DFT results

Calculations on HgGaAlS₃Se [P1, triclinic] (under biaxial strain of -3% in the (010) plane) with r²SCAN yield a longest Hg–X distance (X = first-shell neighbor) of 2.634 Å and a perpendicular strain ε⊥ along the (010) normal of 2.698 %.
With HSE06, we obtain for Cd2HgZnSe3S [Pmm2] a longest Hg–X distance (X = first-shell neighbor) of 2.659 Å.